DFT results

- tetragonal V₂Ti₂N (P4/mmm): WC density of states within about 0.4 eV of the Fermi level 0.923 states/eV per atom
- trigonal Al₃Ru₆WTi₂ (P3̄m1), hafnium-on-titanium substitution, 1 out of 6: r²SCAN density of states within about 0.4 eV of the Fermi level 0.491 states/eV per atom
- tetragonal CuHf₄P (P4/mcc), zinc-on-copper substitution, 1 out of 4: SOGGA density of states within about 0.4 eV of the Fermi level 0.822 states/eV per atom
- UGa3 (Pm-3m), neutral B interstitial, 32-atom cell: HSE density of states within about 0.4 eV of the Fermi level 0.319 states/eV per atom, net spin moment of the cell 0.000 μB, largest spin moment on one atom 2.274 μB
- Ti5Nb3N8 (P-1), V substituting for Nb (site 1 of 2), 1 in 6: GGA-PBEsol density of states within about 0.4 eV of the Fermi level 0.455 states/eV per atom, spin polarisation near the Fermi level 2.14 %, net spin moment of the cell 0.458 μB, largest spin moment on one atom 0.441 μB
- orthorhombic CuNi₅Ge₂ (Pbam), bismuth-on-germanium substitution, 1 out of 8: r²SCAN density of states within about 0.4 eV of the Fermi level 0.535 states/eV per atom
- hexagonal Nb₂Zr₃Ge₃ (P6₃/mcm), indium-on-germanium substitution, 1 out of 12: HSE density of states within about 0.4 eV of the Fermi level 0.432 states/eV per atom
- tetragonal AlCa₂O₄ (I4/mmm), cadmium-on-aluminum substitution, 1 out of 5: HSE density of states within about 0.4 eV of the Fermi level 0.342 states/eV per atom
- monoclinic Ti₅TaO₁₂ (C2/m), sulfur-on-oxygen substitution (site 2 of 5), 1 out of 24: GGA-PBEsol density of states within about 0.4 eV of the Fermi level 0.463 states/eV per atom
- cubic InAuMg (F4̄3m), silver-on-indium substitution, 1 out of 16: optB88-vdW density of states within about 0.4 eV of the Fermi level 0.420 states/eV per atom
- trigonal SnMo₃S₆Se₂ (P3m1): DFT-LDA density of states within about 0.4 eV of the Fermi level 0.089 states/eV per atom
- tetragonal Sn₃In₅ (P4/mmm): r²SCAN+D3(BJ) density of states within about 0.4 eV of the Fermi level 0.446 states/eV per atom
- orthorhombic CrZrHf₂N₄ (Pmmm): AM05 density of states within about 0.4 eV of the Fermi level 0.387 states/eV per atom, spin polarisation near the Fermi level 12.50 %, largest spin moment on one atom 2.553 μB
- ScPtPd6 (P4/mmm), neutral Pd-on-Pt antisite, 32-atom cell: vdW-DF2 density of states within about 0.4 eV of the Fermi level 1.148 states/eV per atom
- hexagonal CuSrAs (P6̄m2): rev-vdW-DF2 density of states within about 0.4 eV of the Fermi level 0.247 states/eV per atom
- Mo4Ni3 (Cmmm): N12 density of states within about 0.4 eV of the Fermi level 1.163 states/eV per atom
- orthorhombic La₃PSe₂ (Immm): TASK density of states within about 0.4 eV of the Fermi level 0.415 states/eV per atom
- hexagonal Ni₄CeB (P6/mmm): HISS density of states within about 0.4 eV of the Fermi level 0.469 states/eV per atom
- tetragonal CoSi₄ (I4/mmm), zinc-on-cobalt substitution, 1 out of 5: r²SCAN density of states within about 0.4 eV of the Fermi level 0.335 states/eV per atom
- orthorhombic Zn₂Cu₅Au (Pbam), neutral copper vacancy (site 2 of 3), supercell of 32 atoms: r²SCAN density of states within about 0.4 eV of the Fermi level 0.280 states/eV per atom
- orthorhombic Sc₆TeSe (Amm2): AM05 density of states within about 0.4 eV of the Fermi level 1.125 states/eV per atom, energy of mixing from Sc3Se and Sc3Te in the Cmcm structure 6.850 meV/atom
- K8Na3Tl13 (R-3m), Sr substituting for K (12-fold site), 1 in 8: r²SCAN+SOC density of states within about 0.4 eV of the Fermi level 0.222 states/eV per atom
- Al (I4/mmm): GGA-PBEsol density of states within about 0.4 eV of the Fermi level 0.391 states/eV per atom
- tetragonal Ga₆AuCa (P4/mmm), cadmium-on-gold substitution, 1 out of 4: r²SCAN density of states within about 0.4 eV of the Fermi level 0.270 states/eV per atom
- hexagonal Zn₂Ag₃La (P6/mmm), neutral lanthanum-on-silver antisite defect, supercell of 36 atoms: HSE density of states within about 0.4 eV of the Fermi level 0.433 states/eV per atom
- monoclinic Ni₃Pt₄CoSi₄ (Pm), neutral silicon vacancy (next to 2 Co, 4 Ni and 3 Pt), supercell of 24 atoms: HSE density of states within about 0.4 eV of the Fermi level 0.358 states/eV per atom
- hexagonal Fe₅Si₃ (P6₃/mcm): EV93 density of states within about 0.4 eV of the Fermi level 0.833 states/eV per atom, spin polarisation near the Fermi level -51.94 %, largest spin moment on one atom 1.990 μB [lab value: ordered moment 1.55 μB (D8_8 (Mn5Si3 type), for Fe, 0 K, 6g site)]
- cubic Ca₈PN₄ (F4̄3m): GGA-PBEsol density of states within about 0.4 eV of the Fermi level 0.196 states/eV per atom, shear modulus (Hill average) 9.88 GPa, Young's modulus (Hill average) 27.86 GPa, elastic constant C11 56.64 GPa, elastic constant C12 49.50 GPa, elastic constant C44 18.95 GPa
- orthorhombic Ir₃TiLa₂Si₄ (C222), arsenic-on-silicon substitution (site 2 of 3), 1 out of 12: GGA-PBEsol density of states within about 0.4 eV of the Fermi level 0.630 states/eV per atom
- SrRuO3 (I4/mcm), Sc substituting for Ru, 1 in 8: r²SCAN density of states within about 0.4 eV of the Fermi level 0.214 states/eV per atom, spin polarisation near the Fermi level -82.74 %, net spin moment of the cell 15 μB, largest spin moment on one atom 1.448 μB
- tetragonal CuAg₂ (P4/mmm): r²SCAN+D3(BJ)-ATM+SOC density of states within about 0.4 eV of the Fermi level 0.264 states/eV per atom
- tetragonal Al₄Ni (I4/mmm), neutral nickel vacancy, supercell of 45 atoms: r²SCAN (remark: doubtful) density of states within about 0.4 eV of the Fermi level 0.363 states/eV per atom